DFT results

Crystal; Case; Method; Remark; Thermochemical threshold at 0 K [eV]
gas-phase ion-pair formation e⁻ + ZrCl3(NHMe) → ZrCl2(NHMe)⁺ + Cl⁻ + e⁻; -; r2SCAN-D4//ωB97X-D3(BJ); not checked against measurements; 8.33
gas-phase dissociative ionization e⁻ + SiCl3(dmae) → SiCl3 + dmae⁺ (rearranged) + 2 e⁻; dmae: 2-dimethylaminoethoxo; ωB97M-V//ωB97X-D3(BJ); not checked against measurements; 9.97
process WH₅(g) + e⁻ → WH₄(g) + H⁺(g) + 2e⁻; -; CCSD(T)//ωB97X-D3(BJ); not checked against measurements; 15.97
dissociative electron ionisation of isolated PtI₄ to PtI₃⁺ + I + 2e⁻ (cation rearranged); -; r2SCAN-D4//ωB97X-D3(BJ); "not checked against measurements; a ground state's spin is unsure"; 10.10
gas-phase dissociative electron attachment e⁻ + CH2SiMe3 → CH3Si(CH2)CH3 + CH3⁻; parent molecule: trimethylsilylmethyl radical; ωB97M-V//ωB97X-D3(BJ); not checked against measurements; 2.25
gas-phase dissociative electron attachment e⁻ + GeMe2Br → GeMeBr⁻ + CH3; -; CCSD(T)//ωB97X-D3(BJ); not checked against measurements; 0.57
the gas-phase dissociative ionization e⁻ + BCl3(OMe2) → BCl3 + Me2O⁺ + 2 e⁻; -; B2GP-PLYP-D3(BJ)//ωB97X-D3(BJ); not checked against measurements; 10.34
the gas-phase dissociative electron attachment e⁻ + TaOF2 → TaF2 + O⁻; -; r2SCAN-D4//ωB97X-D3(BJ); "not checked against measurements; a ground state's spin is unsure"; 6.64
the gas-phase dissociative ionization e⁻ + Rh(MeCp)(cod) → Rh(cod) + MeCp⁺ + 2 e⁻; cod: 1,5-cyclooctadiene; B2GP-PLYP-D3(BJ)//ωB97X-D3(BJ); "not checked against measurements; a ground state's spin is unsure"; 12.19
gas-phase dissociative ionization e⁻ + SiF2(OiPr) → SiF(OiPr)⁺ + F + 2 e⁻; -; B2GP-PLYP-D3(BJ)//ωB97X-D3(BJ); not checked against measurements; 13.61
gas-phase dissociative electron attachment e⁻ + AsH2(OMe) → AsH(OMe) + H⁻; -; r2SCAN-D4//ωB97X-D3(BJ); not checked against measurements; 2.20
gas-phase electron-impact dissociative ionization e + GaBr₃(C₂H₄) → GaBr₂(C₂H₄)⁺ + Br + 2e; -; CCSD(T)//ωB97X-D3(BJ); not checked against measurements; 10.45
gas-phase dissociative electron attachment e⁻ + InH2(NMe2) → InH2⁻ + NMe2; -; CCSD(T)//ωB97X-D3(BJ); not checked against measurements; 1.40
gas-phase ion-pair formation e⁻ + BMeCl2 → BCl2⁺ + CH3⁻ + e⁻; -; ωB97M-V//ωB97X-D3(BJ); not checked against measurements; 11.76
gas-phase dissociative electron attachment e⁻ + Rh(Me-amd)(C2H4)2 → Rh(C2H4)2⁻ + Me-amd; Me-amd: N,N'-dimethylacetamidinato; PBE0-D3(BJ)//ωB97X-D3(BJ); not checked against measurements; 2.14
dissociative electron attachment to gas-phase PH₂(SiH₃) forming SiH₃⁻ and PH₂; -; B2GP-PLYP-D3(BJ)//ωB97X-D3(BJ); not checked against measurements; 1.71
the gas-phase dissociative electron attachment e⁻ + MoO2Cl2(OMe2) → MoOCl2(OMe2) + O⁻; -; B2GP-PLYP-D3(BJ)//ωB97X-D3(BJ); not checked against measurements; 4.67
the gas-phase dissociative ionization e⁻ + CHFClBr → CHFBr⁺ + Cl + 2 e⁻; -; r2SCAN-D4//ωB97X-D3(BJ); -; 11.70
gas-phase dissociative ionization e⁻ + InMe(OiPr) → InMe⁺ + OiPr + 2 e⁻; -; r2SCAN-D4//ωB97X-D3(BJ); not checked against measurements; 9.25
the gas-phase dissociative ionization e⁻ + ZrCpMe → ZrCp⁺ + CH3 + 2 e⁻; -; CCSD(T)//ωB97X-D3(BJ); not checked against measurements; 8.59
gas-phase dissociative electron attachment e⁻ + GeH2(NHMe2) → GeH(NHMe2) + H⁻; -; CCSD(T)//ωB97X-D3(BJ); not checked against measurements; 2.33
gas-phase ion-pair formation e⁻ + SeCl(OiPr) → Se(OiPr)⁺ + Cl⁻ + e⁻; -; PBE0-D3(BJ)//ωB97X-D3(BJ); not checked against measurements; 7.48
process ClO₂F(g) + e⁻ → ClOF(g) + O⁺(g) + 2e⁻; -; PBE0-D3(BJ)//ωB97X-D3(BJ); not checked against measurements; 16.95
dissociative electron capture by gaseous IrI(CO) to give Ir(CO) + I⁻; -; CCSD(T)//ωB97X-D3(BJ); "not checked against measurements; a ground state's spin is unsure"; -0.76